Computed values

When a surface Hf atom (bonded to 6 O; 0.8 Å below the adsorbate-free surface's top heavy atom) beside intact adsorbed SiH4 on pristine (001) facet of m-HfO2 (surface coverage 0.95 nm⁻²) is calculated with PBEsol ΔSCF on r²SCAN+rVV10 geometries (remark: its lab check passed, but had no case like this; the surface is metastable, as it has a lower form; at best metastable, as a reacted form is lower; a bond of the surface opens; less sure for a transition metal in a compound), the Hf 4f7/2 core-level shift with respect to the substrate line is 0.13 eV. We ran r2SCAN meta-GGA on an In atom (with a share of the trapped electrons; neighbours O at 2.19, 2.22, 2.29 and 2.38 Å; nearest metal Zn at 2.82 Å; 2.88 Å from the defect) at interstitial H (charge -1; as a hydroxyl; nearest metals Zn at 2.4 Å, Zn at 2.7 Å, Zn at 2.7 Å, In at 2.8 Å and In at 2.9 Å) in a-InZnO (In:Zn = 1:3) (remark: a learned potential made the glass; it may ionize in a larger cell; metals trap two of the electrons, and in HSE06 such forms are almost never as stable as charge +1; includes a lasting rearrangement of the glass) and found that its excess s-electron population in the atomic sphere over that of the same atom in the absence of the defect is 0.17. We ran r²SCAN+rVV10 + harmonic transition-state theory on rescaled r²SCAN geometries and vibrations on Ar_i diffusion in WC (P-6m2, hexagonal) (Ar displacing C from its lattice site at rest, fast-direction diffusivity, near-isotropic) (remark: not checked against measurements; the small cell strains the interstitial, raising its energy; the small cell strains the saddle, raising its energy; most of the impurity would be trapped at vacancies, so a measured diffusivity would be lower) and found that its log10 of the diffusion coefficient in m²/s at 100 °C is -47.0, its log10 of the diffusion coefficient in m²/s at 400 °C is -29.1, its log10 of the diffusion coefficient in m²/s at 800 °C is -20.8, its Arrhenius activation energy E_a of diffusion at 400 °C is 2.97 eV and its log₁₀ of the diffusivity prefactor in m²/s at 400 °C is -6.9. We ran r2SCAN meta-GGA on an ordered alloy with Au on 1 of 16 Mo sites in Mo (Im-3m) (neutral Mo15Au cell of symmetry Pm-3m) and found that its lattice constant a_avg expressed for the parent unit cell is 3.159 Å. When Pt2Si (I4/mmm) (in tension along [001], other stresses relaxed) is calculated with r2SCAN meta-GGA (remark: past the first instability in r2SCAN), the energy relative to the unstrained structure at 47.5% tensile strain is 1043.4 meV atom⁻¹. We ran transition-state theory on HSE06-D3(BJ)//r²SCAN+rVV10 on the ligand transfer F* + SOCl2 → Cl* + SOFCl, which hands Cl to a top Al atom (originally bonded to 5 F) on α-AlF3(01-12) at its fivefold site (1.92 nm² cell) (remark: r2SCAN+rVV10 missed its lab check on barriers; a higher saddle may lie on the way; a lower path may exist; the barrier may be largely the molecule's release from another site) and found that its log10 of the rate in s⁻¹ at which a free site reacts over the barrier with the gas at 1 Torr, 350 °C is -2.2, its log10(k/s⁻¹) from the adsorbed state at 150 °C is -7.5, its log10(k/s⁻¹) from the adsorbed state at 250 °C is -3.5 and its log10(k/s⁻¹) from the adsorbed state at 350 °C is -0.8. We ran rev-vdW-DF2//r²SCAN+rVV10 on the reaction Br* + H* → HBr(g) (recombinative desorption) at the two atoms of the upper terrace's last dimer (Si-Br and Ge-H) on otherwise clean Si(001)-2×1 with rebonded SB steps (4.73 nm² cell) (remark: not checked against measurements; a structure isn't fully relaxed; the steps were kept buckled, though a level form with spins is lower in some methods) and found that its energy change of reaction up to the adsorbed products is 2.07 eV. When the gas-phase oxidative addition Ru(cod)(CO)2 + H2O → RuH(cod)(OH)(CO)2 (cod: 1,5-cyclooctadiene) is calculated with ωB97M-V//ωB97X-D3(BJ), the transmission coefficient κ (Eckart tunneling, highest TS, 100 °C) is 4.1, the transmission coefficient κ (Eckart tunneling, highest TS, 200 °C) is 2.2, the transmission coefficient κ (Eckart tunneling, highest TS, 300 °C) is 1.7 and the transmission coefficient κ (Eckart tunneling, highest TS, 400 °C) is 1.5. We ran r²SCAN+rVV10 on the etch step *ZnF + *O + HF(g) + H2O(g) → *ZnF-F + *O-H + H2O(g), where F is shared with Zn and Zn (HF splitting its H-F bond over ZnF and O, with H2O as the proton's relay) on fluorinated w-ZnO(10-10) bearing 11.9 F per nm² (Zn site with starting neighbours O 1.88 Å, O 1.93 Å, O 1.99 Å, F 2.05 Å, cell area 1.34 nm²) (remark: not checked against measurements; no saddle was found; the barrier from the intact adsorbed state is unknown; the surface is metastable, as it has a lower form) and found that its activation barrier with respect to the path's initial configuration is 0.00 eV and its effective barrier (largest energy rise from an earlier to a later state along the pathway, including desorption) is 1.02 eV. When an O atom (neighbours Ga at 1.87 Å (which has 3 O), Ga at 1.89 Å (4 O), Zn at 2.05 Å (4 O); 2.21 Å from the defect) at an O vacancy holding one H (charge -1; as H on metal; the missing O was bonded to 1 In, 1 Ga and 1 Zn; nearest metals Zn at 1.7 Å, In at 2.0 Å, Ga at 2.6 Å, Ga at 3.4 Å and Ga at 3.6 Å) in a-InGaZnO4 obtained at a quenching rate of 3 K ps⁻¹ is calculated with LAK on r²SCAN geometries (remark: such values missed their lab check; a learned potential made the glass; metals trap two of the electrons, and in HSE06 such forms are almost never as stable as charge +1), the oxygen-17 quadrupolar coupling C_Q is 4.98 MHz and the EFG asymmetry parameter η is 0.42. We ran r2SCAN meta-GGA on P-doped β-Ga2O3 (C2/m, 8.33% of Ga sites substituted, 3.2×10²¹ cm⁻³) (dopants: neutral and periodic, site neighbors: 4 O, lattice: undoped r2SCAN, site symmetry: m, SOC: off) (remark: not checked against measurements; another form is close in energy, and other methods may prefer it) and found that its calculated band centre of the second-lowest impurity band in the band gap above the VBM is 1.87 eV, its calculated bottom of impurity band 2 in the band gap, counted from lowest, above the valence-band edge is 1.50 eV, its calculated E_top(second-lowest impurity band, in gap) − E_VBM is 2.08 eV, its filling fraction of the second-lowest in-gap impurity band is 100 %, its share on P of the second-lowest impurity band in the gap is 32 % and its percentage of the second-lowest in-gap impurity band on the neighbors of P is 26 %. We ran transition-state theory on r²SCAN+rVV10 on the reaction Sn-O + H2O → Sn-OH + H-O of one molecule with one Sn-O bond in ZnSnO3 in non-crystalline form (d(Sn–O) = 2.29 Å, bond selected for a low-lying product, attacked Sn 6-fold coordinated by O, leaving O bonded to 2 Zn and 2 Sn, angles 97°, 102°, 133° to the bond) (remark: not checked against measurements; a learned potential made the glass; other bonds change too; may be several orders of magnitude too high; the search is unsure in glasses with a metal; the attacked bond doesn't fully break; no tunnelling or back reaction) and found that its log₁₀ k (k in s⁻¹, from the reactant complex, 25 °C) is -11.7 and its log10 per-bond rate (s⁻¹, equilibrated with 1 bar of gas, 25 °C) is -12.0.